{"compound": "monoclinic Sc₄Ti₉C₁₁", "space_group": "C2/m", "system": "H at an interstitial site (Hᵢ)", "method": "r2SCAN", "volume change on inserting one H atom [Å3]": -1.1}
{"compound": "L12 Co₃Al", "system": "H at an interstitial site (Hᵢ)", "method": "r2SCAN", "remark": "in a cell of 8 atoms", "volume change on inserting one H atom [Å3]": 2.1}
{"compound": "orthorhombic Al₅Ge", "space_group": "Cmmm", "system": "H at an interstitial site (Hᵢ)", "method": "r2SCAN", "volume change on inserting one H atom [Å3]": 4.9, "net spin moment change of the simulation cell after inserting one hydrogen atom [μ_B]": 0.00}
{"compound": "Zn2SnGeP4", "space_group": "I-4", "system": "interstitial H", "method": "r2SCAN", "volume change on inserting one H atom [Å3]": 12.7, "net spin moment change of the simulation cell after inserting one hydrogen atom [μ_B]": 0.00}